* Bi3Te2S2 [C2/m]: PBEsol DOS near E_F (about ±0.2 eV) 0.410 states/eV per atom